Calculated properties

## aqueous cleavage of the Si-O bond of SiH(SiH3)2-OH (a cluster model of silicon) by acid hydrolysis with H3O⁺, 3 added explicit waters, c(etchant) = 1 mol/L, along the associative path
PBE0-D3(BJ)/SMD//B3LYP-D4 results
remark: this method missed its lab check; the change with temperature is unreliable; probably too high, as the hydronium must stay beside the bond
decadic logarithm of the Eyring–Polanyi rate per bond in s⁻¹ at 80 °C with etchant at 1 mol dm⁻³: 3.1
decadic logarithm of the Eyring–Polanyi rate per bond in s⁻¹ at 160 °C with etchant at 1 mol dm⁻³: 3.2